formula  space group  method  remark  result
TlAuBr3  Cmc21  r2SCAN+rVV10  elastically unstable  elastic constant C11 81.3 GPa; elastic constant C12 9.6 GPa; elastic constant C13 14.8 GPa; elastic constant C22 24.6 GPa; elastic constant C23 22.0 GPa; elastic constant C33 26.7 GPa
N₃Sr₂W  P1̄  r2SCAN shifted to the HSE06 gap  -  static refractive index n(0) 2.47; high-frequency dielectric constant ε_∞ 6.08; index of refraction n for 589 nm light 2.77; birefringence in the long-wavelength limit 0.242; birefringence (λ = 589 nm) 0.404; direct absorption onset at α = 1 μm⁻¹ 1.87 eV